First-principles data

When a surface O atom (bonded to 3 Hf, and to W of the adsorbate; 0.8 Å below the adsorbate-free surface's top heavy atom) beside the adsorbed product of the step WF6 → WF5* + F* on bare monoclinic HfO2(-111) (coverage 0.76 per nm²) is calculated with r²SCAN+rVV10 (remark: the product may have lower forms), the shortest O–Hf bond is 2.17 angstrom, the largest bond length d(O–Hf) is 2.31 angstrom and the O–W bond length to the adsorbate is 2.00 angstrom.